1. PbSnO$_2$, sheet, +3.2% in-plane biaxial strain: DFT (PBE) ionization energy 4.51 eV
2. HfRe2 [P63/mmc]: SevenNet-l3i5 (machine-learned potential) lowest optical phonon at the zone centre (negative if imaginary) 57.24 cm⁻¹
3. YSc$_2$In$_2$N$_5$ [Immm]: DFT (PBE) lowest optical phonon at the zone centre (negative if imaginary) 92.77 cm⁻¹
4. InAl$_3$PAs$_3$ [Pm], -2.4% [001] uniaxial strain: GW (G₀W₀@PBE) calculated smallest direct gap 1.858 eV
5. LaAgZnAs2 [P3m1], +3.6% shear strain between [1-100] and [0001]: MACE-MPA-0 (machine-learned potential) energy relative to the unstrained cell 1.215 meV/atom, shear stress 0.534 GPa
6. cubic PbZrO3 [Pm-3m]: revTPSS Poisson's ratio (Hill average) 0.288, longitudinal speed of sound in a polycrystal 5.881 km/s, transverse speed of sound in a polycrystal 3.209 km/s, elastic Debye temperature 438.2 K
7. Ti3Te4 [C2/m], -1% biaxial strain in the (001) plane: PET-OMat-S (machine-learned potential) energy relative to the unstrained cell 1.460 meV/atom, mean in-plane stress, positive in tension -0.994 GPa
8. PtNi$_3$Ge$_4$ [Pmc2$_1$]: DFT-LDA volume 13.6 Å³/atom
9. InGa$_4$AlAs$_6$ [P3m1], -1.5% [0001] uniaxial strain: DFT (PBEsol) (remark: doubtful: the gap is so narrow that the bands may be inverted) hole mass (harmonic mean over directions) 0.104 m_e
10. Cd$_2$Zn$_3$S$_4$Te [R3m]: PET-OMat-S (machine-learned potential) formation energy -0.61 eV/atom
11. Li2Co2O3 [P43212]: DFT (r2SCAN) net magnetic moment 0.00 μB/atom
12. Na4Br3Cl [Pm-3m], +1% biaxial strain in the (001) plane: MACE-MPA-0 (machine-learned potential) energy relative to the unstrained cell 0.713 meV/atom, mean in-plane stress, positive in tension 0.414 GPa
13. ordered Zr$_{0.25}$Ti$_{0.75}$Si [Pmmm]: DFT (PBE) density of states within about 0.2 eV of the Fermi level 0.551 states/eV per atom
14. cubic perovskite SrSnO$_3$: DFT (PBEsol) (remark: doubtful) static dielectric constant 77.2; vs experimental value: SrSnO3 (Pnma): static permittivity = 12 (ceramic)
15. MoNi$_3$Ge$_2$Si$_2$ [Pm]: DFT (PBE) density of states within about 0.2 eV of the Fermi level 0.523 states/eV per atom
16. NaCl-type RbBr, -1% [001] uniaxial strain: DFT-LDA mean electron effective mass 0.35 m_e
17. Ga3PAsSb [P3m1]: DFT (PBEsol) (remark: doubtful: it includes the strain energy of another functional's geometry) formation energy -0.22 eV/atom
18. MoS2, sheet, -1.6% uniaxial strain in its plane, at right angles to a shortest lattice vector: non-SCC DFTB+LJ (tight binding) (remark: without LO-TO splitting) highest zone-center phonon frequency 731 cm-1
19. SnO [Pmn21], +2% uniaxial strain along [001]: revPBE+D3(BJ) (remark: doubtful: it relaxed to a cell whose proportions differ from the given one's by over 8%) mean electron effective mass 0.28 m_e
20. ReRhPdSn [F-43m], pressurized to 15 GPa: WC volume 15.0 Å³/atom
21. TiMoH [Amm2], -2.4% biaxial strain in the (001) plane, other dimensions held: DFT (PBEsol) mean distance to the nearest neighbour 1.882 Å, shortest distance from H to its first shell of neighbours 1.767 Å, longest distance from H to its first shell of neighbours 1.805 Å
22. SrPbZr$_2$O$_6$ [P4/mmm]: DFT (PBEsol) calculated band gap 3.08 eV
23. Ba$_2$Mn$_3$Ge [Pmc2$_1$]: DFT (PBE) largest spin moment on one atom 3.450 μB
24. ordered PbS$_{0.75}$Se$_{0.25}$ [R-3m], (0001) in-plane biaxial strain of -4.5%: DFT (PBEsol) lattice constant a 4.019 Å, lattice constant c 43.25 Å, density 8.266 g/cm³, mean distance to the nearest neighbour 2.928 Å, shortest distance from Se to its first shell of neighbours 2.999 Å, longest distance from Se to its first shell of neighbours 2.999 Å